optPBE-vdW run on tetragonal Ti₅InGa₂ in I4/mcm, neutral indium antisite on the titanium site (InTi) (14-fold site), cell size N_atoms = 32 finished: density of states within about 0.4 eV of the Fermi level = 1.204 states/eV per atom